Calculated properties

CH₃-decorated Si dangling bond with three Si back-bonds near the HfO₂/Si(001) interface, top interface HfO₂/Si(001), no. 1, 0.6 Å on the Si side by r²SCAN (remark: one site in one model; its depth differs with its charge; this method missed its lab check) → relaxed C-H bond length, charge 0 1.092 angstrom, ν̃_harm(C-H), charge state 0 3056 cm^-1, anharmonic C-H stretch wavenumber, charge state 0 2930 cm^-1, C-D stretch frequency in the harmonic approximation, charge state 0 2243 cm^-1, anharmonic C-D stretching frequency, charge state 0 2175 cm^-1